DFT results

| Crystal | Symmetry | Case | Theory | Remark | Result |
|---|---|---|---|---|---|
| yttrium tetraboride(101) surface | P4/mbm, #127 | 3.5 Å thick film | TM | doubtful: it includes the strain energy of another functional's geometry | γ$_{surf}$ 2.60 J m⁻² |
| lutetium scandate(001) surface | Pnma, #62 | 10.6 Å thick film | HSE | - | mean NN distance 2.081 Å; film thickness measured between the outermost atomic centers 9.570 Å; shortest nearest-neighbor distance 2.015 Å |
| calcium sulfate | I4$_1$/a, #88 | point defect In$_{Ca}$, on 1 of 8 sublattice sites | LDA | doubtful: it includes the strain energy of another functional's geometry | ΔE$_{sub}$ 6.29 eV |
| AgCu3 | P4/mmm | Zn substituting for Ag, 25% Zn | r²SCAN | - | lattice constant a 2.663 Å; c-axis lattice parameter 14.33 Å; average distance from the dopant site to its 12 nearest neighbors 2.668 Å; relative change in mean atomic volume -1.839 % |
| VCo$_3$(0001) surface | R-3m, #166 | 8.0 Å thick film | PET-OMat-S (machine-learned potential) | - | γ$_{surf}$ 2.47 J m⁻² |
| BaPd$_2$Ge | P6$_3$/mmc, #194 | neutral point defect V$_{Ge}$, 32-atom cell, chemical potentials of the pure elements | GGA-PBEsol | - | formation energy 2.53 eV |
| Ti$_2$Sn | P6$_3$/mmc, #194 | point defect Lu$_{Sn}$, on 1 of 12 sublattice sites | r²SCAN | - | lattice constant a 4.742 Å; c-axis lattice parameter 5.651 Å; average distance from the dopant site to its 11 nearest neighbors 3.002 Å; relative change in mean atomic volume 1.055 % |
| Sc$_6$SiS$_5$ | C2/m, #12 | - | r²SCAN | - | calculated energy band gap 0.00 eV |
| Rh3Cu | R-3m | (11-20) surface, 4.0 Å film | HSE | doubtful: it includes the strain energy of another functional's geometry | γ$_{surf}$ 2.19 J m⁻² |
| CaTi$_2$O$_4$ | Cmcm, #63 | point defect Pb$_{Ti}$, on 1 of 12 sublattice sites | PET-MAD-S 1.6 (machine-learned potential) | - | ΔE$_{sub}$ 5.67 eV |
| NiCu | - | (001)-oriented slab, thickness ~12 Å, Ru replacing the outermost Cu atoms | r²SCAN | - | net magnetic moment μ 0.60 μ_B/atom |
| CaRhGe$_3$ | I4mm, #107 | - | GGA-PBEsol | - | D(E) averaged from about 0.4 eV below to about 0.4 eV above E$_F$ 0.368 states/eV per atom |